Calculations on a W vacancy near the interface of h-BN on monolayer WSe2 (3.2 Å into the monolayer WSe2 from interface 2, at a site bonded to 6 Se) with TASK (remark: one site in one model; one charge is only metastable; includes a wider rearrangement of the stack; not converged with the cell's size; the same calculation in HSE06 missed its lab check) yield a transition level above valence band of monolayer WSe2 (+1/0) of -0.38 eV.
Calculations on a Se vacancy with added Cl close to the interface between amorphous HfO₂ and the underlying monolayer WSe₂ (1.6 Å into the monolayer WSe2 from interface 1) with r2SCAN+rVV10 (remark: one site in one model; a metastable level in HSE06; its depth differs with its charge; the same calculation in HSE06 missed its lab check) yield a transition level above valence band of monolayer WSe2 (0/-1) of 0.47 eV.